Within PBEsol, monoclinic ZrTa3Si8 [Cm, no. 8] is found to have a density of states N(E) averaged over approximately EF ± 0.4 eV of 0.424 states/eV per atom.
Y3Pd4 [R-3] was studied in PBEsol, where its density of states N(E) averaged over approximately EF ± 0.4 eV equals 0.524 states/eV per atom.
Within LDA, Nb2SSe3 [P-6m2] (remark: doubtful) is found to have a density of states N(E) averaged over approximately EF ± 0.4 eV of 0.718 states/eV per atom.
Within optB86b-vdW, trigonal TiMo2SiC4 [P3m1, no. 156] (P3m1 configuration, 10% heteroatomic pairs) is found to have a density of states N(E) averaged over approximately EF ± 0.4 eV of 0.471 states/eV per atom.
cubic MnS2 [Fd-3m, no. 227] was studied in r2SCAN, where its density of states N(E) averaged over approximately EF ± 0.4 eV equals 0.127 states/eV per atom, its electron spin polarization in an energy window around EF equals 34.18 % and its maximum local spin moment equals 3.023 Bohr magnetons. Measurements on MnS2 (pyrite, Pa-3) find an ordered moment of 5 μB (for Mn).
Within PBEsol, monoclinic Zr4Cr3N7 [C2/m, no. 12] (-3% [100] uniaxial strain, lateral dimensions fixed) is found to have a density of states N(E) averaged over approximately EF ± 0.4 eV of 0.344 states/eV per atom, an electron spin polarization in an energy window around EF of -5.65 %, a maximum local spin moment of 2.444 Bohr magnetons, an E(ε) − E(0) of 16.33 meV per atom and a σ (uniaxial, tension positive) of -16.99 GPa.
Within PBE, polarite (BiPd) (under uniaxial strain of +1.5% in the [100] direction) is found to have a density of states N(E) averaged over approximately EF ± 0.4 eV of 0.471 states/eV per atom, an E(ε) − E(0) of 0.681 meV per atom and a σ (uniaxial, tension positive) of 0.638 GPa.
ZrTi6N7 [C2/m] (+1.6% biaxial strain in the (001) plane) was studied in SCAN, where its density of states N(E) averaged over approximately EF ± 0.4 eV equals 0.417 states/eV per atom.